Computed values

formula	space group	method	average volume per atom [Å3/atom]
yttrium gallium tin silicide (YGaSnSi)	#123	DFT-r2SCAN	21.2
Cu3Tl2SeS	R3m	MACE-MPA-0 (machine-learned potential)	22.2
intermetallic Ta2Pd	#140	DFT-PBEsol	17.0
silver indium gallium oxide (Ag2InGaO4)	#149	DFT-r2SCAN	13.4